Calculated properties

DFT-PBE gives Dy₉Cr₄P (P6₃/mmc) a formation energy of 0.01 eV per atom.
DFT-PBE predicts that TaNBr (Cmmm) (under 16 GPa) has a lattice constant a of 6.613 Å, a lattice constant b of 9.277 Å, a lattice constant c of 3.101 Å, a density of 9.597 g/cm³, a mean distance to the nearest neighbour of 2.188 Å and a shortest distance from Ta to its first shell of neighbours of 1.977 Å.
DFT-PBE gives ScPt₃B (Pm3̄m) (remark: doubtful: the cell is unstable against strain in DFT) an elastic constant C11 of 291.1 GPa, an elastic constant C12 of 136.9 GPa and an elastic constant C44 of -22.20 GPa.
DFT-PBEsol gives NbMn₂Al (Fm3̄m) (+1% (001) biaxial strain) a density of states within about 0.2 eV of the Fermi level of 0.767 states/eV per atom, a mean Fermi velocity of 2.308 10⁵ m/s, a spin polarisation near the Fermi level of -93.89 %, a largest spin moment on one atom of 1.153 μB, an energy relative to the unstrained cell of 2.469 meV/atom and a mean in-plane stress, positive in tension of 3.159 GPa.
DFT-PBE predicts that Pb2HfTiO6 (Pmm2) (+0.75% uniaxial strain along [010]) has a lattice constant a of 4.051 Å, a lattice constant b of 8.072 Å, a lattice constant c of 4.264 Å, a density of 8.774 g/cm³, a mean distance to the nearest neighbour of 2.057 Å and a shortest distance from Ti to its first shell of neighbours of 1.766 Å.
GW (G0W0@PBE) gives HfSiO4 (I-4m2) (+1.5% biaxial strain in the (001) plane, other dimensions held) a theoretical band gap of 6.26 eV. When unstrained HfSiO4 (amorphous) is measured, the band gap is 6.0 eV.
SCAN gives Hf3Nb2Se10 (I4/mmm) a formation energy of -0.74 eV per atom.
PBE+D3 gives half-Heusler MgAuSn (-1.2% uniaxial deformation along [110]) a theoretical band gap of 0.00 eV.